1. single gas-phase pair of neutral C and Ba atoms, lowest electronic state found, unrestricted calculation: scalar-relativistic r2SCAN N↑ − N↓ at 0.15 Å separation 2, N↑ − N↓ at 0.2 Å separation 2, N↑ − N↓ at 0.25 Å separation 2, N↑ − N↓ at 0.3 Å separation 0.00, N↑ − N↓ at 0.35 Å separation 0.00, N↑ − N↓ at 0.4 Å separation 0.00
2. single gas-phase pair of neutral Ru and Ag atoms, lowest electronic state found, unrestricted calculation: scalar-relativistic r2SCAN N↑ − N↓ at 1 Å separation 3, N↑ − N↓ at 1.1 Å separation 3, N↑ − N↓ at 1.2 Å separation 3, N↑ − N↓ at 1.3 Å separation 3, N↑ − N↓ at 1.4 Å separation 3, N↑ − N↓ at 1.5 Å separation 3